- magnesium zinc selenide (MgZnSe₂) [R3m, #160], +3% [0001] uniaxial strain, lateral dimensions fixed: PBEsol E_strain 6.195 meV atom⁻¹, σ_uniaxial (tensile > 0) 2.794 GPa